## Bi₂Rb₃Br₉ (#1)
r2SCAN results
magnetization M: 0.0 μ_B/atom